Calculated properties

Compound; Space group; Case; Functional; Specific surface energy [J/m2]
PbB2O4 (100) surface; P21/c, monoclinic; -; r2SCAN meta-GGA; 0.44
aluminum tungsten nitride (Al2W3N6); P63/mcm, hexagonal; (11-20) slab; r2SCAN meta-GGA; 2.88
CaLaGaO4; Pnma; (100) surface; r2SCAN meta-GGA; 1.22
Sr7O(AsO4)4 (01-12) surface; R-3m, rhombohedral; -; r2SCAN meta-GGA; 0.58